Simulation summary

1. trigonal rubidium tellurite (P321, #150), ε_biax = +1.5% in the (0001) plane: HISS wavenumber of the lowest-lying optical phonon at the Brillouin zone centre (negative if imaginary) 54.55 cm-1
2. monoclinic ZnHgCdS3 (Cm, #8): PET-OMat-S (machine-learned potential) cell volume per atom 24.2 A^3/atom
3. cubic InCu4Ca (F-43m, #216), under uniaxial strain of +1.5% in the [001] direction, other dimensions fixed: LDA (VWN) theoretical Eg 0.00 eV
4. rhombohedral ordered Hg0.75Zn0.25S0.25Te0.75 (R3m, #160), ε_biax = +2.4% in the (11-20) plane: DFT-r2SCAN (remark: without LO-TO splitting) top zone-centre optical mode 255 cm-1
5. monoclinic ordered Mg0.75Zn0.25Se0.25Te0.75 (Cm, #8): PET-OMAD-S (machine-learned potential) (remark: without LO-TO splitting) top zone-centre optical mode 285 cm-1
6. tetragonal Ge2HfO4 (P42/mbc, #135): DFT-r2SCAN conduction-band effective mass 0.65 m₀
7. tetragonal GaZn2SrSi (I4mm, #107), +2.4% [100] uniaxial strain: DFT-PBEsol cell volume per atom 19.2 A^3/atom
8. orthorhombic ZnPtZr (Cmcm, #63): r2SCAN+D3(BJ)+SOC cell volume per atom 17.1 A^3/atom
9. Cs2AuH5 (I4mm): PBEsol+D3 wavenumber of the lowest-lying optical phonon at the Brillouin zone centre (negative if imaginary) 50.36 cm-1
10. tetragonal ordered Ca4Sn0.5Ge0.5P (I4/mmm, #139): DFT (LDA) wavenumber of the lowest-lying optical phonon at the Brillouin zone centre (negative if imaginary) 78.45 cm-1
11. monoclinic rubidium bisulfide (P21/m, #11), ε_biax = -0.75% in the (010) plane: r2SCAN+D3(BJ)-ATM wavenumber of the lowest-lying optical phonon at the Brillouin zone centre (negative if imaginary) 34.75 cm-1, ⟨ε∞⟩ 2.698, directionally averaged long-wavelength refractive index 1.643
12. orthorhombic ordered SnSe0.6Te0.4 (Immm, #71): PET-OMat-S (machine-learned potential) E_form -0.37 eV per atom